As measured, HgO (Pnma) has a band gap of 2.19 eV (photoconductivity). With DFT (PBEsol), we obtain for HgO in R3m a calculated electronic band gap of 0.00 eV.
Calculations on NbCo4Ti5 in P4/mmm (at 6 GPa) with DFT (r2SCAN) (remark: doubtful) yield a magnetization M of 0.33 μ_B/atom.
Calculations on Cl2 S1 Sn1 Zn1 in Cmcm, No. 63 (+1.6% axial strain in the [001] direction) with r2SCAN+rVV10 yield a mean atomic volume of 22.5 A^3/atom.
Calculations on indium tin chromium chloride (InSnCrCl6) in P3, No. 143 with r2SCAN+rVV10 yield a harmonic average of the effective mass of holes over crystal directions of 1.983 m_0, a Hill shear modulus of 7.31 GPa, a Young's modulus E in the Hill approximation of 19.76 GPa, an elastic stiffness c11 of 51.93 GPa, an elastic stiffness c12 of 22.19 GPa and an elastic stiffness c13 of 8.55 GPa.
Calculations on Fr4 Mg2 S1 Se3 in Cm, No. 8 with DFT (r2SCAN) yield an effective mass of electrons of 0.24 m_0.
Calculations on Ag4Au5Cu intermetallic in P2/m, No. 10 with hybrid DFT (HSE06) yield a heat of formation of -0.06 eV atom⁻¹.
With PBEsol+SOC, we obtain for C1 Ge1 Y3 in Pm-3m, No. 221 (lattice fixed to that of Y3SnC) a DOS within ~0.2 eV of E_F of 0.470 states/eV per atom.
With r2SCAN+rVV10, we obtain for N1 S3 Sn1 in R-3, No. 148 (-3.6% axial strain in the [11-20] direction) a lattice parameter c of 21.73 angstrom, a volumetric mass density of 3.819 g cm⁻³, a mean NN distance of 1.888 angstrom, a min. N–1NN distance of 1.681 angstrom, a longest N–X distance (X = first-shell neighbor) of 1.705 angstrom and a mean lateral strain ε_lat of 1.677 %.
With DFT (r2SCAN), we obtain for indium orthoniobate (InNbO4) in P2/c, No. 13 ((001)-plane biaxial strain: -2%) an E_strain of 9.519 meV per atom and an average of the two in-plane principal stresses (tension taken as positive) of -6.127 GPa.
With WC, we obtain for ZrNiGa in P-62m (on the lattice of TiNiGa) a DOS within ~0.2 eV of E_F of 0.516 states/eV per atom.
With HSE06+D3(BJ), we obtain for Br1 H2 La1 in R-3m, No. 166 a calculated minimum direct band gap of 3.539 eV and a harmonic average of the effective mass of holes over crystal directions of 0.459 m_0.
Calculations on Pt6AlIn intermetallic in P4/mmm, No. 123 (P4/mmm ordering, 67% unlike pairs) with LAK (remark: doubtful: it includes the strain energy of another functional's geometry) yield an energy per atom referenced to the Fm-3m atomic arrangement of -14.69 meV per atom.